DFT results

compound; symmetry; method; remark; energy relative to the R-3 order [meV/atom]
WTeO6; P3; hybrid DFT (HSE06); doubtful: it includes the strain energy of another functional's geometry; -1.100